compound, space group, method, result
triclinic B6Be12Si, P1, DFT-r2SCAN, density 2.24 g/cm3; formation energy ΔE_cp relative to the most competing phases 15 meV/atom; crystal binding energy relative to isolated atoms 4.64 eV atom⁻¹; electronic DOS g(E_F) 0.11 per eV per atom
NiAs-type platinum monobismuthide, -, DFT-r2SCAN, shear modulus μ 32 GPa; modulus of elasticity 89 GPa
rhombohedral GePbSe2, R3m, r2SCAN+rVV10, formation enthalpy -0.39 eV atom⁻¹
hexagonal B4GaN4, P-6m2, r2SCAN+rVV10, cell volume per atom 11.0 A^3/atom
monoclinic AgCu2O12Sr2V3, C2/c, r2SCAN+U, shear modulus μ 39 GPa; modulus of elasticity 104 GPa
tetragonal As2Bi8Si40W29, P4/mmm, DFT-r2SCAN, density 10.98 g/cm3; formation energy ΔE_cp relative to the most competing phases 23 meV/atom; crystal binding energy relative to isolated atoms 5.81 eV atom⁻¹; electronic DOS g(E_F) 0.22 per eV per atom
Zr6TaSbO17, Ima2, DFT-r2SCAN, formation enthalpy -3.33 eV atom⁻¹
cubic BaH6InK, F-43m, DFT-HSE06, theoretical minimum vertical gap between the valence and conduction bands 3.22 eV; density 3.62 g/cm3